When a Ru atom (bonded to 4 O, and to 2 O of the surface) of intact adsorbed RuO4 on (-111)-oriented monoclinic HfO2 with a hydroxylated surface holding 2.3 terminal OH, 2.3 bridged OH and 2.3 H2O per square nanometre (coverage 0.76 per nm²) is calculated with r²SCAN on r²SCAN+rVV10 geometries (remark: a bond of the surface opens; less sure, as electrons probably drifted into a level that the hole pulls down), the Bader charge of Ru with the core hole (hole charge included) is 1.72 e and the Bader electron gain ΔN of the adsorbate in response to core ionization (overestimates the transferred charge) is 0.78. When a substitutional ruthenium impurity in cubic Ir (Fm-3m, #225) (108-site supercell) is calculated with r2SCAN, the QTAIM atomic charge q(Ru) is 0.37 e, the minimum Ru-Ir distance is 2.71 angstrom, the Ru off-site displacement is 0.00 angstrom, the nearest-neighbour coordination of ruthenium is 12, the defect relaxation volume is -0.8 Å^3 and the one-third of the trace of the elastic dipole tensor is -1.9 eV. We ran r²SCAN on r²SCAN+rVV10 geometries on a surface Ru atom (bonded to H and 9 Ru; level with the adsorbate-free surface's top heavy atom) beside intact adsorbed W(NtBu)2(NMe2)2 on bare Ru(0001) slab (coverage 0.63 per nm²) (remark: partly dissociated, with a bond stretched by over 18%; at best metastable, as a reacted form is lower) and found that its ground-state q_Bader(Ru) is -0.02 e and its Bader charge of Ru with the core hole (hole charge included) is -0.29 e. When vacancy-assisted ruthenium migration in cubic NiSi2 (Fm-3m, #225) (on Ni's site, paired with a vacancy of Ni) is calculated with r2SCAN, the Bader charge of Ru in the lowest-energy configuration is -1.33 e, the μ(Ru) in the lowest-energy state is 0 μB, the ground-state relaxation volume is -2.3 Å^3 and the shortest Ru-Si distance in the lowest-energy state is 2.40 angstrom. When an interstitial Ru impurity in hydrogenated silicon carbonitride dielectric (amorphous SiCN:H, [H] = 21 at.%) (charge +2, mean over cells' lowest sites) is calculated with r2SCAN (remark: the glass is a bond-switching model; charge or spin leaves the guest in some cells; the guest binds to a flaw of the glass in some cells), the electrons lost by Ru according to Bader charge analysis is 0.11 e. We ran r²SCAN on r²SCAN+rVV10 geometries on a Ru atom (bonded to 4 O, and to O of the surface) of intact adsorbed RuO4 on bare hexagonal La2O3(0001) (coverage 0.83 per nm²) (remark: a little less sure, as it converged slowly) and found that its Bader charge of Ru with the core hole (hole charge included) is 1.68 e and its Bader electron gain ΔN of the adsorbate in response to core ionization (overestimates the transferred charge) is 0.78.